Calculated properties

[HSE06] intermetallic TiNi₂Al₅, (100)-oriented slab, approximately 8 Å thick, indexed in the ordered unit cell, with Ru on the outermost Al sites: calculated Eg = 0.00 eV
[PET-OMat-S (machine-learned potential)] stannite Cu₂HgSnSe₄, Pd_Sn, 1 of 5 replaced: ΔE_sub = 1.26 eV